Formula  Symmetry  Functional  Remark  E_f [eV per atom]
CCl6Ga4O  R3m  r²SCAN+rVV10  -  -0.93
Ge2Ni3Pt  P4mm  mBEEF  -  -0.39
Al2Fe9In  P-3m1  HSE  -  -0.06
CuLa2Pd  P4/mmm  PET-OMAD-S (machine-learned potential)  -  -0.54
Mo3Zn  Pm-3n  r²SCAN  -  0.03
AgGe2Zr  P4/nmm  HSE  doubtful: it includes the strain energy of another functional's geometry  -0.41
BeMgO2  I-42d  TM  -  -2.66
AlCo2Si2  P-3m1  MACE-MPA-0 (machine-learned potential)  -  -0.54